DFT results

Within r²SCAN+rVV10, InGe6Se8 (R-3, rhombohedral) is found to have an E_exf of 21.3 meV Å⁻², an energy per atom required to isolate a layer from the bulk of 105 meV/atom, a monolayer density of states at the Fermi level of 0.78 per eV per atom, a monolayer work function of 5.60 eV and a vertical distance between the top and bottom atoms of a layer of 3.01 angstrom.
Within DFT-HSE06, Zr on the La site in high-temperature La2WO6 (on the 2a site, fractional coordinates 0, 0.04, 0) (remark: further charges may be stable) is found to have a (+/0) charge transition level above the VBM of 3.65 eV and a donor ionization energy (+/0) of 0.69 eV.
Within r²SCAN+rVV10 with HSE06 band edges, Co on the Ge site in ordered CdGeAs1.5P0.5 (C2, monoclinic) is found to have a zero-phonon line for hole capture in charge state -2 of 0.60 eV, a lattice relaxation energy for hole capture by the -2 charge state of 0.04 eV, a peak emission energy Eem for hole capture at charge -2 (if radiative) of 0.55 eV and a free-to-bound emission linewidth at room temperature (hole capture in charge state -2) of 0.11 eV.
Within DFT-HSE06, F on the S site in potassium bismuth sulfide (R-3m, rhombohedral) (remark: further charges may be stable) is found to have a (+/-) charge transition level above the VBM of 2.08 eV and a (+/-) charge transition level below the CBM of 0.06 eV.
Within DFT-r2SCAN, the (01-12) surface plane of Ti5Si (R32, rhombohedral) (terminated by a half-occupied layer of TiSi, with Ti beneath) is found to have an E_surf of 2.18 J m⁻².
Within DFT-r2SCAN, PtP2O7 (P21/c) is found to have a formation energy relative to the convex hull of 0.0 meV/atom, a cohesive energy Ec of 5.00 eV/atom, a ρ of 5.02 g/cm^3 and an energy of formation including the spin-orbit interaction of -1.783 eV/atom. In experiments on PtP2O7 (phase not stated), the density is 4.85 g/cm³.
The neutral Zn vacancy in ordered ZnSe0.75S0.25 (R3m, rhombohedral) (Wyckoff position 3a at (0, 0, 0.25), Zn-rich limit) was studied in DFT-r2SCAN, where its ΔEf equals 3.63 eV.
Within DFT-r2SCAN, a random solid solution of Mn3.75Zr1.25Si3 (P6_3/mcm, hexagonal) is found to have an alloy mixing energy E_mix of 107.8 meV/atom, a mixing enthalpy interaction parameter of 0.920 eV per shared site, a net spin magnetic moment per atom of 1.38 Bohr magnetons per atom, a ρ of 5.70 g/cm^3 and a relative excess volume V^E/V_Vegard of 4.1 %.
Within DFT-HSE06, the (10-1) surface plane of C8H11NO7 (P-1, triclinic) (H-terminated, with H2O beneath, from the bulk band edges) is found to have an electron affinity of 3.06 eV.
Within r²SCAN+rVV10, a random solid solution of Sn0.63Hf0.37Se2 (P-3m1, trigonal) is found to have a mean nearest-neighbor Sn–Se bond distance of 2.71 angstrom and a mean nearest-neighbor Hf–Se bond distance of 2.69 angstrom.
A native O interstitial in CuNbO3 (C2/m, monoclinic) was studied in r²SCAN with HSE06 band edges (remark: further charges may be stable), where its (-/2-) charge transition level above the VBM equals 1.01 eV and its (-/2-) charge transition level below the CBM equals 1.20 eV.
A Se antisite on the Zn site in ordered ZnSe0.8S0.2 (R3m, rhombohedral) (on the 3a site, fractional coordinates 0, 0, 0.6) was studied in r²SCAN with HSE06 band edges, where its zero-phonon line for hole capture in charge state -2 equals 1.64 eV, its lattice relaxation energy for hole capture by the -2 charge state equals 0.75 eV, its peak emission energy Eem for hole capture at charge -2 (if radiative) equals 0.89 eV and its free-to-bound emission linewidth at room temperature (hole capture in charge state -2) equals 0.47 eV.
Within DFT-r2SCAN, the (110) surface plane of Ag2In2SiS6 (Cc, monoclinic) (S-terminated, with Si beneath and, on the other side, terminated by 2 Ag, with 2 S beneath) is found to have an avg. surface energy γs of 0.35 J m⁻² and a mean tensile surface stress τ (in-plane average) of -0.1 N/m.
Within r²SCAN with HSE06 band edges, Cl on the S site in CaY2S4 (Pnma, orthorhombic) (4c site (0.03, 0.25, 0.88), most favorable growth conditions for this defect) (remark: further charges may be stable) is found to have a defect formation energy ΔHD,q (q = +1, EF = EV) of -1.99 eV and a defect formation energy ΔHD,q (q = 0, EF = EV) of 0.44 eV.
A random solid solution of Cu0.25Ag0.75CrSe2 (R3m, rhombohedral) was studied in DFT-r2SCAN, where its cell volume per atom equals 20.7 Å³ per atom.
The In vacancy in ordered In0.5Ga0.5N (Pmc2_1, orthorhombic) was studied in DFT-HSE06, where its (3+/2+) charge transition level above the VBM equals 0.74 eV, its (3+/2+) charge transition level below the CBM equals 0.84 eV, its acceptor ionization energy (0/-) equals 1.15 eV, its (0/-) charge transition level below the CBM equals 0.44 eV, its (-/2-) charge transition level above the VBM equals 1.57 eV and its (-/2-) charge transition level below the CBM equals 0.02 eV.
A native Ti interstitial in Cu2TiTe3 (C2/m, monoclinic) was studied in r²SCAN with HSE06 band edges (remark: further charges may be stable), where its number of unpaired spins in charge state +2 equals 2, its number of unpaired spins in charge state +1 equals 3 and its number of unpaired spins in charge state 0 equals 4.
The (110) surface plane of C12H16CaK2N12O16 (C2/m, monoclinic) (terminated by 2 H, with 2 O beneath, from the bulk band edges) was studied in DFT-HSE06, where its electron affinity equals 1.29 eV.
Within DFT-r2SCAN, one iron and one molybdenum atom with their lattice sites swapped in kappa-phase Zr9Mo4Fe (charge: 0) is found to have an energy cost of swapping two nearby atoms of 1.07 eV.
Within DFT-r2SCAN, the (100) surface plane of magnetite (iron(II,III) oxide) (terminated by a half-occupied layer of Fe, with Fe2O4 beneath) is found to have an E_surf of 1.17 J m⁻².
Interstitial Ag in B-Ta2O5 (C2/c) was studied in DFT-HSE06 (remark: further charges may be stable), where its zero-phonon line energy E_ZPL for capture of an electron by the defect with charge +2 equals 3.50 eV, its E_rel (e⁻ capture at q = +2) equals 1.33 eV, its free-to-bound emission peak (radiative electron capture, initial q = +2) equals 2.16 eV and its emission bandwidth at room temperature for electron capture by a center of charge +2 equals 0.72 eV.
Within r²SCAN+rVV10, the (101) surface plane of chalcopyrite copper gallium telluride (Cu-terminated, with Te beneath and, on the other side, Te-terminated, with Ga beneath) is found to have an avg. surface energy γs of 0.57 J m⁻² and a mean tensile surface stress τ (in-plane average) of 0.2 N/m.
Within DFT-r2SCAN, the (10-11) surface plane of Al6Ge5 (R-3c, rhombohedral) (Al-terminated, with Al and Ge beneath, from the bulk band edges) is found to have an electron affinity of 3.92 eV.
An excess electron self-trapped as a small polaron in lithium hexafluoroantimonate (R-3, rhombohedral) was studied in DFT-r2SCAN, where its polaron stabilization energy equals 1.34 eV, its energy level below the conduction band minimum equals 3.38 eV, its lattice distortion energy equals 2.04 eV and its migration barrier equals 0.72 eV.
Within r²SCAN+U, the (201) surface plane of Li2FeBr4 (Cmmm, orthorhombic) (Br-terminated, with Li2FeBr2 beneath) is found to have an E_surf of 0.16 J m⁻².
Within DFT-r2SCAN, the (111) surface plane of LaFe4Sb12 (Im-3, cubic) (terminated by 4 Fe, with 3 Sb beneath and, on the other side, terminated by 3 Sb, with LaSb6 beneath) is found to have an avg. surface energy γs of 0.91 J m⁻² and a mean tensile surface stress τ (in-plane average) of 0.4 N/m.
Within DFT-HSE06, a random solid solution of LaLu0.75Sc0.25O3 (Pnma, orthorhombic) is found to have an energy gap to the conduction band edge at the zone-boundary point k = (0.5, 0, 0.5) of 6.45 eV.
The (100) surface plane of trivanadium tetrasulfide (C2/m, monoclinic) (terminated by a half-occupied layer of V, with S beneath) was studied in DFT-r2SCAN, where its E_surf equals 1.15 J m⁻².
Within DFT-r2SCAN, the (021) surface plane of EuNi5As3 (Cmcm, orthorhombic) (terminated by a half-occupied layer of Ni, with Eu beneath) is found to have a work function of 3.80 eV.
Within r²SCAN with HSE06 band edges, a native Th interstitial in thorium nitride fluoride (R-3m, rhombohedral) (remark: further charges may be stable) is found to have a (4+/3+) charge transition level above the VBM of 1.44 eV, a (4+/3+) charge transition level below the CBM of 1.85 eV, a (3+/2+) charge transition level above the VBM of 1.47 eV, a (3+/2+) charge transition level below the CBM of 1.82 eV, a (2+/+) charge transition level above the VBM of 2.23 eV and a (2+/+) charge transition level below the CBM of 1.06 eV.
The H interstitial in thulium titanate (Fd-3m, cubic) (under the most favorable growth conditions for the defect) was studied in r²SCAN with HSE06 band edges (remark: further charges may be stable), where its defect formation energy ΔHD,q (q = +1, EF = EV) equals -1.78 eV, its defect formation energy ΔHD,q (q = 0, EF = EV) equals 1.95 eV and its defect formation energy ΔHD,q (q = -1, EF = EV) equals 4.81 eV.
Within DFT-r2SCAN, the (100) surface plane of ordered Ge0.4375Si0.5625 (Pm, monoclinic) (Ge3Si-terminated, with GeSi3 beneath and, on the other side, Ge2Si2-terminated, with Ge2Si2, Ge2Si2 and GeSi3 beneath) is found to have an avg. surface energy γs of 1.31 J m⁻², an energy of the lowest unoccupied surface state below the CBM of 0.53 eV and a mean tensile surface stress τ (in-plane average) of 0.6 N/m.